DFT results

- a-HfO₂ (6.7 OH/nm²), reaction [C6H6N]* + GaCl3 → Cl* + [C6H6N]GaCl2 at a full inhibitor layer of aniline (bound by aniline + OH* → C6H6N* + H2O; 4.2 per nm²), 1.19 nm² supercell: r2SCAN+rVV10 (remark: not checked against measurements; in the adsorbed product the ligand only bridges to the surface; one patch of a glass that a learned potential made) reaction energy (from the separated reactants to the adsorbed products) -1.28 eV